{"formula": "Sn2Nb2Zr3Ge", "sg": "Ima2", "xc": "r2SCAN", "bulk modulus B0 [GPa]": 137}
{"formula": "Ti2ScSe6", "sg": "P-31m", "xc": "r2SCAN+rVV10", "bulk modulus B0 [GPa]": 39}
{"formula": "TaAs3", "sg": "C2/m", "xc": "r2SCAN", "bulk modulus B0 [GPa]": 116}
{"formula": "K8MnGa4Al3O20H4", "sg": "P1", "xc": "r2SCAN", "bulk modulus B0 [GPa]": 42}
{"formula": "YZrNi2Si2", "sg": "Pmn21", "xc": "r2SCAN", "bulk modulus B0 [GPa]": 140}
{"formula": "Ti3CrCo4GeSi3", "sg": "Pm", "xc": "r2SCAN", "bulk modulus B0 [GPa]": 171}
{"formula": "RuCrBa2O6", "sg": "R-3m", "xc": "r2SCAN", "bulk modulus B0 [GPa]": 129}
{"formula": "NaTiVN3", "sg": "Pc", "xc": "r2SCAN", "bulk modulus B0 [GPa]": 137}
{"formula": "Ac4NiMn3O12", "sg": "P4/mnc", "xc": "r2SCAN+U", "bulk modulus B0 [GPa]": 171}
{"formula": "Zn2PdCo", "sg": "Fm-3m", "xc": "r2SCAN", "bulk modulus B0 [GPa]": 141}
{"formula": "cadmium difluoride (CdF2)", "sg": "P42/mnm", "xc": "r2SCAN", "bulk modulus B0 [GPa]": 68, "observed": "CdF2 (fluorite, Fm-3m): bulk modulus 100.56 GPa (295 K, isothermal, ultrasonic pulse)"}
{"formula": "Ra2SiO4", "sg": "C2/m", "xc": "r2SCAN", "bulk modulus B0 [GPa]": 68}